Simulation summary

TiPbCSn (space group P3m1)
functional: RPBE
total magnetic moment per atom: 0.3 Bohr magnetons per atom

Sb2S3, freestanding sheet
functional: WC
E_vac − E_VBM: 5.8 eV

AgTe3 (space group Im-3m), +1.5% [111] uniaxial strain
functional: DFT-LDA
strain energy: 0.781 meV per atom
σ_uniaxial (tensile > 0): 0.629 GPa

Ba2Mn2Sb2O (space group P63/mmc)
functional: DFT (PBE)
remark: not the ground state
electronic density of states near the Fermi level (within about 0.4 eV): 0.419 states/eV per atom
spin polarisation near the Fermi level: -24.18 %
maximum site-projected spin moment: 4.061 μ_B

zinc-blende GaAs (space group F-43m), +3% shear strain between [110] and [001]
functional: bond-order (force field)
strain energy: 3.055 meV per atom
shear stress τ: 1.440 GPa

B2 YRh, under 4 GPa pressure
functional: DFT-LDA
remark: doubtful
electronic density of states near the Fermi level (within about 0.2 eV): 0.508 states/eV per atom
⟨vF⟩: 4.925 10⁵ m/s

Fe2Co6NiSi3 (space group I4/mmm), -1% [100] uniaxial strain
functional: DFT (PBEsol)
lattice parameter c: 16.64 angstrom
crystallographic density Dx: 8.004 g/cm³
mean nearest-neighbor separation: 2.370 angstrom
distance from cobalt to the closest atom in its first coordination shell: 2.350 angstrom
longest Co bond length in the first coordination shell: 2.754 angstrom
strain averaged over the two transverse directions: 0.391 %

BaCaNb2O6 (space group P4/mmm), on the lattice of SrCaNb2O6
functional: DFT (PBE)
calculated bandgap energy: 0.0 eV

L12 NaPb3
functional: PET-MAD-S 1.6 (machine-learned potential)
formation energy from the elements: -0.2 eV/atom

Cs3PtO2 (space group P42/mnm)
functional: DFT (PBE)
formation energy from the elements: -0.9 eV/atom

CoPdSi2 (space group P21)
functional: DFT (r2SCAN)
volume per atom: 12 Å³/atom

BiNO4 (space group I41/amd)
functional: HSE06@PBE
calculated direct band gap: 4.310 eV